Computed values

GeBi2Te4 in R-3m, rhombohedral, -1.2% axial strain in the [1-100] direction
functional: r²SCAN+rVV10
theoretical Eg (direct): 0.859 eV
lab value: unstrained GeBi2Te4 (R-3m): band gap = 0.18 eV